A substitutional S impurity at the O site (S_{O}) (site 4 of 6) in P2WO8 (P-1, No. 2) (sublattice concentration 1/32) was studied in DFT-HSE06, where its calculated largest eigenvalue gap in the neighborhood of the Fermi level equals 3.047 eV and its calculated HOMO-LUMO gap equals 3.047 eV. A neutral Nb vacancy (V_{Nb}) (next to 3 C and 3 N) in HfNbCN (P3m1, No. 156) (cell size N_atoms = 32) was studied in DFT-r2SCAN, where its average outward movement of the atoms coordinating the defect site equals 0.088 Å and its maximum host-atom displacement Δr_max equals 0.123 Å. Within HISS, a substitutional Al impurity at the Ni site (Al_{Ni}) in NiSi (nickel monosilicide) (Pmmn, No. 59) (sublattice concentration 1/16) is found to have a D(E) averaged from about 0.4 eV below to about 0.4 eV above EF of 0.253 states/eV per atom. Within r²SCAN+D3(BJ), a neutral Se interstitial in La2SeF2Cl2 (R-3m) (28-atom cell) is found to have a maximum host-atom displacement Δr_max of 1.091 Å. HgGa4Sb4Te(11-20) surface (R3m, No. 160) (thickness t = 8.7 Å) was studied in DFT-r2SCAN, where its E_surf equals 0.43 J/m². Within DFT-r2SCAN, FePt2 (I4/mmm) is found to have an atomic volume of 14.4 A^3/atom. The (0001) surface of Mg2In3 (R-3m) (12.2 Å film) was studied in DFT-PBEsol, where its work function φ equals 4.13 eV. Within evGW@r²SCAN, ordered K0.25Na1.75O (Imm2, No. 44) is found to have a calculated band gap of 3.10 eV. A substitutional As impurity at the S site (As_{S}) in Ag2CuSnS4 (I-4, No. 82) (doped with 6.25% arsenic) was studied in DFT-PBEsol, where its D(E) averaged from about 0.4 eV below to about 0.4 eV above EF equals 0.488 states/eV per atom. Within DFT-r2SCAN, Te substituting for V in Zn3V2O8 (Cmce) (1 in 4) is found to have an energy of substitution of 6.79 eV. InAlTe3 (Cmc2_1, No. 36) was studied in rVV10, where its Hill-averaged shear modulus GH equals 8.47 GPa, its isotropic Young's modulus in the Voigt–Reuss–Hill (VRH) scheme equals 23.11 GPa, its maximum phonon frequency at Γ (simulation cell) equals 319.0 cm⁻¹ and its Poisson's ratio (Voigt–Reuss–Hill average) equals 0.364. BaPt2P (Fddd, No. 70) was studied in r²SCAN+D3(BJ), where its atomic volume equals 25.8 A^3/atom.